Simulation summary

Crystal	Space group	Case	Functional	Remark	on-site IFC of Cl (softest axis) [eV/Å²]	Cl self-force constant in the principal direction of intermediate stiffness [eV/Å²]	on-site IFC of Cl (stiffest axis) [eV/Å²]
zinc-blende BP	F-43m	interstitial Cl, charge +1	HSE	from a small supercell, whose images affect the defect strongly	3.4	18.1	48.4